Simulation summary

| formula | symmetry | system | theory | remark | result | experiment |
|---|---|---|---|---|---|---|
| Hg3BeS4 | P-43m | +1.2% biaxial strain parallel to (001) | r2SCAN | - | volume 22.8 Å³/atom | - |
| NaCl-type cadmium telluride | - | -1.5% biaxial strain parallel to (111) | optB88-vdW | - | calculated band gap 0.00 eV | unstrained CdTe (F-43m): band gap 1.5 eV (bulk) |
| GaPd2Ba | Pmmn | - | PBEsol | without LO-TO splitting | highest zone-center phonon 232 cm-1 | - |
| niobium diphosphide | C2/m | -3% biaxial strain parallel to (010) | r2SCAN+rVV10 | - | calculated band gap 0.00 eV | - |
| K2AgAuSe2 | C2/m | - | r2SCAN+D3(BJ) | - | hole mass (harmonic mean over directions) 0.799 m_e | - |
| Hf4InC2Bi | P-6m2 | - | r2SCAN | - | calculated band gap 0.00 eV | - |
| In2AuPd2Co | P-4m2 | - | LDA | doubtful: it includes the strain energy of another functional's geometry | formation energy -0.09 eV/atom | - |
| nickel monosilicide | Pmmn | +2.4% shear deformation between [100] and [001] | vdW-DF-cx | - | density of states within about 0.2 eV of the Fermi level 0.278 states/eV per atom; mean Fermi velocity 5.846 10⁵ m/s | - |